With scalar-relativistic PBE0, we obtain for the In–Xe pair (neutral atoms, isolated) (CM-frame energies, classical scattering off the repulsive wall of the lowest electronic state found) (remark: not checked against measurements) a transport cross section at 100 eV of 5.88 Å², a transport cross section at 300 eV of 3.71 Å², a transport cross section at 1000 eV of 2.11 Å² and a transport cross section at 3000 eV of 1.13 Å².
Calculations on the Si–Os pair (neutral atoms, isolated) (CM-frame energies, classical scattering off the repulsive wall of the lowest electronic state found) with scalar-relativistic ωB97M-V (remark: not checked against measurements) yield a transport cross section at 100 eV of 3.88 Å², a transport cross section at 300 eV of 2.43 Å², a transport cross section at 1000 eV of 1.28 Å² and a transport cross section at 3000 eV of 0.649 Å².
Calculations on the Cl–Pd pair (neutral atoms, isolated) (CM-frame energies, classical scattering off the repulsive wall of the lowest electronic state found) with scalar-relativistic LDA (remark: not checked against measurements) yield a transport cross section at 100 eV of 3.69 Å², a transport cross section at 300 eV of 2.34 Å², a transport cross section at 1000 eV of 1.26 Å² and a transport cross section at 3000 eV of 0.615 Å².
Calculations on the Nb–Lu pair (neutral atoms, isolated) (CM-frame energies, classical scattering off the repulsive wall of the lowest electronic state found) with scalar-relativistic LDA (remark: not checked against measurements) yield a transport cross section at 100 eV of 4.71 Å², a transport cross section at 300 eV of 3.13 Å², a transport cross section at 1000 eV of 1.83 Å² and a transport cross section at 3000 eV of 1.03 Å².
With scalar-relativistic PBE0, we obtain for the Fe–Pb pair (neutral atoms, isolated) (CM-frame energies, classical scattering off the repulsive wall of the lowest electronic state found) (remark: not checked against measurements) a transport cross section at 100 eV of 4.82 Å², a transport cross section at 300 eV of 3.02 Å², a transport cross section at 1000 eV of 1.66 Å² and a transport cross section at 3000 eV of 0.918 Å².
Calculations on an isolated pair of neutral Xe and Pt atoms (lowest electronic state found, classical scattering by the repulsive part of the potential, by centre-of-mass energy) with scalar-relativistic LDA (remark: not checked against measurements) yield a transport cross section at 100 eV of 5.69 Å², a transport cross section at 300 eV of 3.83 Å², a transport cross section at 1000 eV of 2.25 Å² and a transport cross section at 3000 eV of 1.27 Å².
Calculations on the Si–Sb pair (neutral atoms, isolated) (CM-frame energies, classical scattering off the repulsive wall of the lowest electronic state found) with scalar-relativistic r2SCAN (remark: not checked against measurements; the basis may hold a barely bound electron too tightly) yield a transport cross section at 3000 eV of 0.591 Å².
Calculations on the Y–Pd pair (neutral atoms, isolated) (CM-frame energies, classical scattering off the repulsive wall of the lowest electronic state found) with scalar-relativistic LDA (remark: not checked against measurements) yield a transport cross section at 100 eV of 4.54 Å², a transport cross section at 300 eV of 3.01 Å², a transport cross section at 1000 eV of 1.75 Å² and a transport cross section at 3000 eV of 0.925 Å².
With scalar-relativistic CCSD(T), we obtain for the Ar–Y pair (neutral atoms, isolated) (CM-frame energies, classical scattering off the repulsive wall of the lowest electronic state found) (remark: not checked against measurements) a transport cross section at 100 eV of 4.43 Å², a transport cross section at 300 eV of 2.55 Å², a transport cross section at 1000 eV of 1.23 Å² and a transport cross section at 3000 eV of 0.586 Å².
With scalar-relativistic PBE0, we obtain for an isolated pair of neutral Cd and Hg atoms (lowest electronic state found, classical scattering by the repulsive part of the potential, by centre-of-mass energy) (remark: not checked against measurements) a transport cross section at 100 eV of 5.87 Å², a transport cross section at 300 eV of 3.81 Å², a transport cross section at 1000 eV of 2.18 Å² and a transport cross section at 3000 eV of 1.22 Å².
Calculations on an isolated pair of neutral Ir and Tl atoms (lowest electronic state found, classical scattering by the repulsive part of the potential, by centre-of-mass energy) with scalar-relativistic r2SCAN (remark: not checked against measurements) yield a transport cross section at 100 eV of 5.94 Å², a transport cross section at 300 eV of 3.96 Å², a transport cross section at 1000 eV of 2.34 Å² and a transport cross section at 3000 eV of 1.36 Å².
Calculations on the Zn–Pb pair (neutral atoms, isolated) (CM-frame energies, classical scattering off the repulsive wall of the lowest electronic state found) with scalar-relativistic LDA (remark: not checked against measurements) yield a transport cross section at 100 eV of 4.77 Å², a transport cross section at 300 eV of 3.11 Å², a transport cross section at 1000 eV of 1.75 Å² and a transport cross section at 3000 eV of 0.972 Å².
Calculations on an isolated pair of neutral Ba and Pb atoms (lowest electronic state found, classical scattering by the repulsive part of the potential, by centre-of-mass energy) with scalar-relativistic CCSD(T) (remark: not checked against measurements; less sure, as one determinant describes the pair poorly) yield a transport cross section at 1000 eV of 2.40 Å² and a transport cross section at 3000 eV of 1.33 Å².
Calculations on an isolated pair of neutral Y and Pt atoms (lowest electronic state found, classical scattering by the repulsive part of the potential, by centre-of-mass energy) with scalar-relativistic Hartree-Fock (remark: not checked against measurements) yield a transport cross section at 100 eV of 4.99 Å², a transport cross section at 300 eV of 3.33 Å², a transport cross section at 1000 eV of 1.96 Å² and a transport cross section at 3000 eV of 1.08 Å².
With scalar-relativistic MP2, we obtain for the Fe–As pair (neutral atoms, isolated) (CM-frame energies, classical scattering off the repulsive wall of the lowest electronic state found) (remark: not checked against measurements; less sure, as one determinant describes the pair poorly) a transport cross section at 100 eV of 3.63 Å², a transport cross section at 300 eV of 2.30 Å² and a transport cross section at 1000 eV of 1.21 Å².
With scalar-relativistic Hartree-Fock, we obtain for the Br–Tl pair (neutral atoms, isolated) (CM-frame energies, classical scattering off the repulsive wall of the lowest electronic state found) (remark: not checked against measurements) a transport cross section at 100 eV of 5.29 Å², a transport cross section at 300 eV of 3.39 Å², a transport cross section at 1000 eV of 1.94 Å² and a transport cross section at 3000 eV of 1.06 Å².
With scalar-relativistic MP2, we obtain for the Mg–Ru pair (neutral atoms, isolated) (CM-frame energies, classical scattering off the repulsive wall of the lowest electronic state found) (remark: not checked against measurements; less sure, as one determinant describes the pair poorly) a transport cross section at 100 eV of 3.51 Å², a transport cross section at 300 eV of 2.09 Å², a transport cross section at 1000 eV of 1.02 Å² and a transport cross section at 3000 eV of 0.487 Å².
With scalar-relativistic CCSD(T), we obtain for an isolated pair of neutral Cr atoms (lowest electronic state found, classical scattering by the repulsive part of the potential, by centre-of-mass energy) (remark: not checked against measurements; less sure, as one determinant describes the pair poorly) a transport cross section at 100 eV of 2.74 Å², a transport cross section at 300 eV of 1.75 Å², a transport cross section at 1000 eV of 0.987 Å² and a transport cross section at 3000 eV of 0.500 Å².
With scalar-relativistic LDA, we obtain for the Nb–Bi pair (neutral atoms, isolated) (CM-frame energies, classical scattering off the repulsive wall of the lowest electronic state found) (remark: not checked against measurements) a transport cross section at 100 eV of 5.80 Å², a transport cross section at 300 eV of 3.70 Å², a transport cross section at 1000 eV of 2.10 Å² and a transport cross section at 3000 eV of 1.17 Å².
Calculations on the As–In pair (neutral atoms, isolated) (CM-frame energies, classical scattering off the repulsive wall of the lowest electronic state found) with scalar-relativistic CCSD(T) (remark: not checked against measurements) yield a transport cross section at 100 eV of 4.54 Å² and a transport cross section at 300 eV of 2.94 Å².
With scalar-relativistic PBE0, we obtain for an isolated pair of neutral Se and Pd atoms (lowest electronic state found, classical scattering by the repulsive part of the potential, by centre-of-mass energy) (remark: not checked against measurements) a transport cross section at 100 eV of 4.44 Å², a transport cross section at 300 eV of 2.92 Å², a transport cross section at 1000 eV of 1.61 Å² and a transport cross section at 3000 eV of 0.846 Å².
With scalar-relativistic r2SCAN, we obtain for the W–Os pair (neutral atoms, isolated) (CM-frame energies, classical scattering off the repulsive wall of the lowest electronic state found) (remark: not checked against measurements) a transport cross section at 100 eV of 5.02 Å², a transport cross section at 300 eV of 3.49 Å², a transport cross section at 1000 eV of 2.15 Å² and a transport cross section at 3000 eV of 1.28 Å².
With scalar-relativistic Hartree-Fock, we obtain for the F–Pb pair (neutral atoms, isolated) (CM-frame energies, classical scattering off the repulsive wall of the lowest electronic state found) (remark: not checked against measurements) a transport cross section at 100 eV of 3.56 Å², a transport cross section at 300 eV of 2.15 Å², a transport cross section at 1000 eV of 1.10 Å² and a transport cross section at 3000 eV of 0.536 Å².
Calculations on an isolated pair of neutral Pd and Sb atoms (lowest electronic state found, classical scattering by the repulsive part of the potential, by centre-of-mass energy) with scalar-relativistic CCSD(T) (remark: not checked against measurements) yield a transport cross section at 100 eV of 5.33 Å² and a transport cross section at 300 eV of 3.51 Å².
Calculations on an isolated pair of neutral Mo and Ba atoms (lowest electronic state found, classical scattering by the repulsive part of the potential, by centre-of-mass energy) with scalar-relativistic ωB97M-V (remark: not checked against measurements) yield a transport cross section at 100 eV of 5.50 Å², a transport cross section at 300 eV of 3.54 Å², a transport cross section at 1000 eV of 1.96 Å² and a transport cross section at 3000 eV of 1.06 Å².
Calculations on an isolated pair of neutral Mg and Pt atoms (lowest electronic state found, classical scattering by the repulsive part of the potential, by centre-of-mass energy) with scalar-relativistic Hartree-Fock (remark: not checked against measurements) yield a transport cross section at 100 eV of 3.84 Å², a transport cross section at 300 eV of 2.34 Å², a transport cross section at 1000 eV of 1.21 Å² and a transport cross section at 3000 eV of 0.608 Å².
Calculations on the Sc–Rb pair (neutral atoms, isolated) (CM-frame energies, classical scattering off the repulsive wall of the lowest electronic state found) with scalar-relativistic r2SCAN (remark: not checked against measurements) yield a transport cross section at 100 eV of 4.36 Å², a transport cross section at 300 eV of 2.54 Å², a transport cross section at 1000 eV of 1.26 Å² and a transport cross section at 3000 eV of 0.606 Å².
Calculations on the Sr–Pb pair (neutral atoms, isolated) (CM-frame energies, classical scattering off the repulsive wall of the lowest electronic state found) with scalar-relativistic PBE0 (remark: not checked against measurements) yield a transport cross section at 100 eV of 5.79 Å², a transport cross section at 300 eV of 3.62 Å², a transport cross section at 1000 eV of 2.04 Å² and a transport cross section at 3000 eV of 1.12 Å².
With scalar-relativistic MP2, we obtain for the S–Au pair (neutral atoms, isolated) (CM-frame energies, classical scattering off the repulsive wall of the lowest electronic state found) (remark: not checked against measurements) a transport cross section at 100 eV of 4.06 Å², a transport cross section at 300 eV of 2.60 Å² and a transport cross section at 1000 eV of 1.42 Å².
With scalar-relativistic LDA, we obtain for the Cl–Ca pair (neutral atoms, isolated) (CM-frame energies, classical scattering off the repulsive wall of the lowest electronic state found) (remark: not checked against measurements) a transport cross section at 100 eV of 3.43 Å², a transport cross section at 300 eV of 1.98 Å², a transport cross section at 1000 eV of 0.894 Å² and a transport cross section at 3000 eV of 0.389 Å².
With scalar-relativistic MP2, we obtain for the Al–Se pair (neutral atoms, isolated) (CM-frame energies, classical scattering off the repulsive wall of the lowest electronic state found) (remark: not checked against measurements) a transport cross section at 100 eV of 3.31 Å² and a transport cross section at 300 eV of 1.89 Å².
With scalar-relativistic Hartree-Fock, we obtain for the F–Ru pair (neutral atoms, isolated) (CM-frame energies, classical scattering off the repulsive wall of the lowest electronic state found) (remark: not checked against measurements) a transport cross section at 100 eV of 2.76 Å², a transport cross section at 300 eV of 1.64 Å², a transport cross section at 1000 eV of 0.860 Å² and a transport cross section at 3000 eV of 0.399 Å².